Within r2SCAN+rVV10, a free-standing (111) film of 8 cation layers cut from monoclinic (P21/c) ZrO2 (with 4 × (O replaced by 2 F) on each face per 49 Å² cell) (remark: not checked against measurements) is found to have a layer-averaged bond length for cation layer 1 (layer 1 outermost, both faces averaged) of 2.099 angstrom, a layer-averaged bond length for cation layer 2 (layer 1 outermost, both faces averaged) of 2.144 angstrom, a layer-averaged bond length for cation layer 3 (layer 1 outermost, both faces averaged) of 2.143 angstrom and a layer-averaged bond length for cation layer 4 (layer 1 outermost, both faces averaged) of 2.144 angstrom.
an isolated slab with 3 metal-atom layers built from bulk ferroelectric Pca21 HfO<sub>2</sub> in the (001) orientation (polar along c, each face carrying 2 H<sub>2</sub>O per 26 Å² cell, with 1 H⁺ fewer on the positive face and 1 more on the negative face) was studied in r2SCAN+rVV10 (remark: not checked against measurements), where its layer-averaged bond length for cation layer 1 (layer 1 at the positive polar face) equals 2.128 angstrom, its layer-averaged bond length for cation layer 2 (layer 1 at the positive polar face) equals 2.133 angstrom and its layer-averaged bond length for cation layer 3 (layer 1 at the positive polar face) equals 2.128 angstrom.
a free-standing (001) film of 6 cation layers cut from tetragonal (P42/nmc) Hf0.5Zr0.5O2 (indexed on a 3.6 × 3.6 × 5.2 Å cell, Hf and Zr in alternate planes, with 2 HCl taken up on each face per 26 Å² cell) was studied in r2SCAN+rVV10 (remark: not checked against measurements), where its layer-averaged bond length for cation layer 1 (layer 1 outermost, both faces averaged) equals 2.172 angstrom, its layer-averaged bond length for cation layer 2 (layer 1 outermost, both faces averaged) equals 2.147 angstrom and its layer-averaged bond length for cation layer 3 (layer 1 outermost, both faces averaged) equals 2.149 angstrom.